Calculated properties

## LiNiSn (space group Pnma), (101) surface, no spin
r2SCAN results
WF: 3.29 eV

## monoclinic Li₂B₆O₉F₂ (space group Cc)
an optimally tuned hybrid results
calculated electronic band gap: 10.55 eV